formula & space group & case & theory & remark & E$_{form}$ [eV atom⁻¹] & experiment \\
\hline
intermetallic Fe$_2$Pt$_5$Zn & #139 & - & optPBE-vdW & doubtful: it includes the strain energy of another functional's geometry & -0.25 & - \\
intermetallic Ti$_2$Nb$_3$Ni$_5$ & #123 & - & r²SCAN & - & -0.21 & - \\
magnesium zinc oxide (MgZn$_4$O$_5$) & #71 & - & MACE-MPA-0+D3(BJ) (machine-learned potential) & - & -1.78 & - \\
rubidium lutetium telluride (RbLuTe$_2$) & #194 & - & LDA & - & -1.33 & - \\
magnesium scandium oxide (Mg$_3$Sc$_2$O$_6$) & #160 & - & MACE-MPA-0 (machine-learned potential) & - & -3.11 & - \\
C14 Laves phase TiCr$_2$ & - & - & rev-vdW-DF2 & doubtful: it includes the strain energy of another functional's geometry & -0.09 & - \\
intermetallic ZrAgGa & #194 & - & PET-OMat-S (machine-learned potential) & - & -0.32 & - \\
intermetallic CoAgCu$_2$ & #10 & - & MACE-MPA-0 (machine-learned potential) & - & 0.27 & - \\
Ag$_2$HgGeTe$_4$ & #31 & - & r²SCAN & - & -0.13 & - \\
lead zinc telluride (PbZn$_3$Te$_4$) & #160 & - & LDA & doubtful: it includes the strain energy of another functional's geometry & -0.15 & - \\
HfTa2SiC4 & P3m1 & - & r²SCAN & - & -0.18 & - \\
intermetallic W$_3$Ta$_2$MoAl$_2$ & #6 & - & optPBE-vdW & - & -0.14 & - \\
Ti5VAlC3 & R3m & - & BEEF-vdW & doubtful: it includes the strain energy of another functional's geometry & -0.59 & - \\
lanthanum scandium aluminum oxide (La$_2$ScAlO$_6$) & #87 & - & MACE-MPA-0 (machine-learned potential) & - & -3.55 & - \\
copper magnesium chloride (Cu$_2$MgCl$_4$) & #121 & - & GGA-PBEsol & - & -1.01 & - \\
tin platinum sulfide (SnPtS$_4$) & #115 & - & HSE & - & -0.44 & - \\
intermetallic Co$_2$CuIn$_2$ & #139 & - & PET-OMat-S (machine-learned potential) & - & 0.15 & - \\
Zr2Br5Cl & Amm2 & - & r²SCAN & doubtful: it includes the strain energy of another functional's geometry & -1.80 & - \\
zirconium ruthenium silicide (ZrRuSi) & #62 & - & BEEF-vdW & - & -0.91 & - \\
W$_2$Si$_3$C$_5$ & #44 & - & HSE & doubtful: it includes the strain energy of another functional's geometry & 0.40 & - \\
tin telluride (Sn$_2$Te$_3$) & #166 & - & HSE & doubtful: it includes the strain energy of another functional's geometry & -0.13 & - \\
NaGaAsH & #186 & - & r²SCAN & - & -0.46 & - \\
zirconium platinum cobalt silicide (Zr$_2$PtCo$_3$Si$_4$) & #115 & - & AM05 & - & -0.93 & - \\
zinc phosphide (ZnP$_2$) & #160 & - & LDA & - & 0.11 & ZnP2 (phase not stated): formation enthalpy = -24.3 kcal/mol (298 K) \\
Ag$_2$HgSiSe$_4$ & #31 & - & SevenNet-0 (machine-learned potential) & - & -0.28 & - \\
TiPtGe & P21/m & - & LDA & doubtful: it includes the strain energy of another functional's geometry & -0.64 & - \\
Sn$_6$Ge$_5$C & #156 & - & vdW-DF-cx & doubtful: it includes the strain energy of another functional's geometry & 0.33 & - \\
intermetallic Ag$_5$Pd$_5$Sn$_2$ & #25 & ordered Pmm2 structure with 17% unlike-atom pairs & MACE-MPA-0 (machine-learned potential) & - & -0.21 & - \\
Cu4FeSi2S7 & C2 & - & LDA & not the ground state; doubtful: it includes the strain energy of another functional's geometry & -0.50 & - \\
Sn3GaN & Cmcm & - & r²SCAN & - & 0.44 & - \\
In$_2$Al$_4$PSb$_5$ & #8 & - & PET-OMat-S (machine-learned potential) & - & -0.16 & - \\
HfZr3Sn2As2 & P3m1 & - & r²SCAN & - & -0.86 & - \\